We ran r2SCAN on Fe2RhPd3 (space group Cmmm, No. 65) and found that its elastic constant C11 is 255 GPa, its elastic constant C12 is 137 GPa, its elastic constant C13 is 164 GPa, its elastic constant C22 is 252 GPa, its elastic constant C23 is 181 GPa and its elastic constant C33 is 246 GPa.
We ran r2SCAN+rVV10 on NbS2ICl (space group P-1, No. 2) and found that its effective hole mass along a direction 20 degrees from the crystallographic b axis is 2.5 m₀, its hole mass m_h at 9 degrees from [1−11] is 3.4 m₀ and its hole mass m_h at 25 degrees from [1−1−1] is 8.7 m₀.
We ran r2SCAN on La2Ni4SnAs3 (space group P-4m2, No. 115) and found that its number of electrons in occupied 5d states per La atom is 2.3, its normalized first moment of the occupied La 5d projected density of states about E_F is -2.92 eV, its number of electrons in occupied 4f states per La atom is 0.2, its normalized first moment of the occupied La 4f projected density of states about E_F is -1.86 eV, its number of electrons in occupied 3d states per Ni atom is 8.9 and its normalized first moment of the occupied Ni 3d projected density of states about E_F is -1.90 eV.
When Ac2Be2SiO7 (space group P-421m, No. 113) is calculated with r2SCAN, the average Be Bader charge is 1.76 e, the average Ac Bader charge is 2.32 e, the average Si Bader charge is 3.30 e and the average O Bader charge is -1.64 e.